When tetragonal RuY4Zn3 (P4/mmm, no. 123) is calculated with r2SCAN, the elastic constant (C11) is 127 GPa, the elastic constant (C12) is 52.4 GPa, the elastic constant (C13) is 53.0 GPa, the elastic constant (C33) is 101 GPa, the elastic constant (C44) is 43.2 GPa and the elastic constant (C66) is 43.2 GPa.
When monoclinic BaPZn (C2/m, no. 12) is calculated with r2SCAN+rVV10, the resistivity times mean free path along worst axis is 363 ×10⁻¹⁶ Ω m².
When monoclinic Mn2Se6Tl3U (C2/m, no. 12) is calculated with r2SCAN+rVV10, the hole mass (at 6° from a) is 0.54 m_e, the hole mass (along b) is 0.79 m_e and the hole mass (at 6° from the normal to the ab plane) is 2.1 m_e.
We ran r2SCAN on tetragonal bismuth orthophosphate (I41/amd, no. 141) and found that its formation energy is -2.06 eV/atom. In the lab, BiPO4 (monoclinic, P21/c) shows a formation enthalpy of -1173 kJ/mol.